Calculated properties

Ag substituting for Al at the (112)[1-10] symmetric tilt grain boundary in θ-CuAl2, 1.21 solute atoms per nm² | r²SCAN (remark: not checked against measurements; may include another fault beside the boundary; a lower structure may exist) | minimum E_seg with respect to an equivalent bulk CuAl2 site (negative if bound): -0.56 eV